Formula  Space group  Theory  Remark  Result
PrOs2Si2  I4/mmm  r²SCAN  -  mean Bader charge (Pr) 1.65 e; mean Bader charge (Os) -1.44 e; mean Bader charge (Si) 0.62 e
Ca$_2$GeSe$_4$  Pnma, No. 62  r2SCAN+rVV10  -  formation energy -1.45 eV/atom
La$_2$Ni$_{12}$P$_7$  P$\bar{6}$, No. 174  r²SCAN  -  colour CIELAB (L*) 72; colour CIELAB (a*) 3; colour CIELAB (b*) 5; colour CIELAB (C*) 6
Sr$_2$Pt$_6$GeAs  C2/m, No. 12  r²SCAN  -  states at the Fermi level 0.33 per eV per atom
K2CoAgH6  P-3m1  r2SCAN shifted to the HSE06 gap  -  onset of direct absorption at 1 per μm 3.48 eV; calculated onset above band gap 0.11 eV; onset of direct absorption at 10 per μm 4.02 eV; direct absorption at 589 nm 0.00 per μm; efficiency of an ideal solar cell 0.5 μm thick by direct absorption 1.4 %
BaMn$_2$C$_2$  I4/mmm, No. 139  HSE  -  calculated band gap 0.00 eV
Na$_2$Er$_2$B$_2$TeO$_{10}$  P2$_1$/c, No. 14  HSE  4f levels left out  calculated band gap 5.05 eV
CaScSn$_6$  P4/mmm, No. 123  r²SCAN  -  states at Fermi level with spin-orbit coupling 0.42 per eV per atom
HfTi$_5$Al$_3$  P6$_3$/mcm, No. 193  r²SCAN  -  net magnetic moment 0.00 μB/atom
Ti2In5  P4/mbm  r²SCAN  -  plasma frequency 2.31 eV; rms Fermi velocity 3.44 ×10⁵ m/s; resistivity times mean free path 35.1 ×10⁻¹⁶ Ω m²; lowest plasma frequency 1.83 eV; highest plasma frequency 3.04 eV; resistivity times mean free path along best axis 22.2 ×10⁻¹⁶ Ω m²
Y$_2$MgRh$_3$  P$\bar{3}$m1, No. 164  r²SCAN  -  width of hyperbolic range 0.00 eV; mean interband ε2 from 800 to 2500 nm 38
PbAcAg$_2$F$_8$  P$\bar{1}$, No. 2  r²SCAN  -  states at the Fermi level per eV per atom of its element (Ag 4d) 2.78; states at the Fermi level per eV per atom of its element (Pb 6s) 0.058; states at the Fermi level per eV per atom of its element (Pb 6p) 0.031; states at the Fermi level per eV per atom of its element (Ac 6d) 0.044; states at the Fermi level per eV per atom of its element (Ac 5f) 0.018; states at the Fermi level per eV per atom of its element (F 2p) 0.32
FrVBr$_3$  P6$_3$/mmc, No. 194  r2SCAN+U+rVV10  -  nearest neighbours (V–Br) 2.65 Å; nearest neighbours (Fr–Br) 3.81 Å
HgCdCl4  C2/m  r2SCAN+rVV10 shifted to the HSE06 gap  -  refractive index at long wavelengths 1.94; electronic permittivity 3.77; refractive index at 589 nm 1.99; birefringence at long wavelengths 0.050; birefringence at 589 nm 0.053; Abbe number 27
Ti$_3$Mn$_2$Ga$_3$  P$\bar{6}$2m, No. 189  r²SCAN  -  Curie temperature 1490 K; mean field temperature 1870 K; Curie Weiss temperature 1870 K; magnon bandwidth 902 meV
PbCo(SeO3)2  Pna21  r2SCAN+U  -  electron density of states mass 4.1 m_e; effective density of conduction states at 300 K 2.1e+20 per cm³; distance to the next conduction band of its spin 0.01 eV; hole mass 4.3 m_e; hole density of states mass 3.5 m_e; effective density of valence states at 300 K 1.7e+20 per cm³